Crystal; Symmetry; Case; Theory; Remark; Result
gaseous PdMe2; -; name: dimethylpalladium; binary-encounter-Bethe (BEB) theory on G0W0 levels//ωB97X-D3(BJ); not checked against measurements; "peak total electron-impact ionization cross section 14.2 Å²; electron energy at the peak of the ionization cross section 73 eV"
SiO₂(101) (α-cristobalite, 4.9 single silanols/nm²); -; those unreacted O-H bonds that were held in place (5 per cell) around the step O-H* + GaMe3 → O-GaMe2* + CH4, 1.6 nm² cell; finite-field PBEsol; "not checked against measurements; the product may have lower forms; each bond is taken as a local mode"; summed infrared intensity of their stretches (after the step, field normal to the surface) 29 km/mol
amorphous In-Ga-Zn-O (In:Ga:Zn = 3:2:1); -; "O atom (bonded to 3 In and 1 Zn; 3.76 Å from the defect) at interstitial H (charge -1; as a hydroxyl; nearest metals In at 2.4 Å, Zn at 2.4 Å, In at 2.5 Å, Ga at 2.6 Å and In at 3.1 Å)"; DFT-r2SCAN; "such values missed their lab check; a learned potential made the glass; metals trap two of the electrons, and in HSE06 such forms are almost never as stable as charge +1"; "quadrupole coupling C_Q of ¹⁷O -3.47 MHz; field-gradient asymmetry η 0.74"
monoclinic ZrO₂; -; substitutional rhenium impurity at the zirconium site, charge +3; DFT-r2SCAN; such values missed their lab check; "initial-state O 1s binding-energy shift from the perfect crystal (one atom 2.2 Å from the defect's centre, the higher in value of 2 sorts there) 1.09 eV; initial-state O 1s binding-energy shift from the perfect crystal (one atom 3.7 Å from the defect's centre) 0.47 eV"
cubic GaAs; -; pair made of a substitutional silicon impurity at the arsenic site and a substitutional zinc impurity at the gallium site, charge -1, spin 1/2, about C3v symmetry, nucleus: Zn with 3 As at 2.43 Å and 1 Si at 2.55 Å, part of the defect, 2.55 Å from the atom with the most spin; r²SCAN on HSE06 geometries; the isotropic part lacks core polarization; "isotropic ⁶⁷Zn hyperfine coupling a -0.24 MHz; axial ⁶⁷Zn hyperfine coupling b (A∥ = a + 2b) 10.2 MHz"
β-Si₃N₄(0001) surface with 6.0 NH₂ groups and 6.0 NH groups per nm²; -; "etch step (*N)2(*NH)HfF + HCl(g) → (*N)2HfClF···*NH2 (HCl adding across the Hf-N back bond (to *NH); Hf in place of the reacting Si atom; the site also has a dative bond to *NH), 1.50 nm² cell"; r²SCAN+rVV10; -; "length of the new Hf-Cl bond in the product 2.54 Å; length of the new N-H bond in the product 1.03 Å"
RuCp2 adsorbed on Si(100)-(2×1), with one Br on each dimer atom; -; coverage 0.85 per nm², intact; HSE06-D3//r²SCAN+rVV10; not checked against measurements; adsorption energy (negative if bound) -0.64 eV
θ-Al₂O₃; -; substitutional magnesium impurity at the aluminum site, charge +1, spin 1, on the Al site with 6 O at a mean 1.93 Å, about Cs symmetry, nucleus: Al with 4 O at 1.73 to 1.83 Å, 1.83 Å from the atom with the most spin, mean of 2 alike; DFT-HSE06; the isotropic part lacks core polarization; "principal ²⁷Al hyperfine value (smallest in size) -9.98 MHz; principal ²⁷Al hyperfine value (middle in size) -11.6 MHz; principal ²⁷Al hyperfine value (largest in size) -12.1 MHz"
cubic RuTi; Pm-3m; substitutional beryllium impurity at the titanium site, rich limits set by the pure elements or spontaneous vacancies, ignoring other compounds; DFT-r2SCAN; "not checked against measurements; may not be converged with the cell's size"; "solution energy (Ru-rich, Be from bulk Be) -0.64 eV; solution energy (Ti-rich, Be from bulk Be) 1.06 eV"
NH₂/H-terminated GaN(10-10) (one NH₂ per surface Ga, one H per surface N); -; etch step *Ga + *NH + HF(g) + NH3(g) → *Ga-F + *NH-H + NH3(g) (HF splitting its H-F bond over Ga and NH, with NH3 as the proton's relay), 0.99 nm² cell; rev-vdW-DF2//r²SCAN+rVV10; "not checked against measurements; a barrierless path may exist; a higher saddle may lie on the way; other bonds change too; the saddle covers only a later part of the step"; "activation barrier (from an intermediate) 0.61 eV; transition-state energy (relative to the separated reactants) -0.68 eV; overall barrier (largest rise from any state to a later one, desorption included) 1.34 eV"
cubic CoSi; P2₁3; freestanding [110]-oriented nanowire, 1.35 nm in diameter,, 84 atoms per repeat, as Co42Si42; DFT-r2SCAN; magnetic here, unlike the bulk, perhaps spuriously; "largest atomic magnetic moment 1.51 μB; lowest atomic magnetic moment (negative if opposed to the largest) -0.38 μB; net sum of the atomic magnetic moments (per 84-atom cell) 22.89 μB"
cubic RuSi; Pm-3m; vacancy-mediated palladium diffusion, on Si's site, paired with a vacancy of Si, rich limits set by the pure elements or spontaneous vacancies, ignoring other compounds; optB86b-vdW on r²SCAN geometries; "the same calculation in r2SCAN missed its lab check; may not be converged with the cell's size; diffusion in real samples may be far faster"; "activation energy of diffusion with equilibrium vacancies (Ru-rich) 2.98 eV; activation energy of diffusion with equilibrium vacancies (Si-rich) 3.58 eV"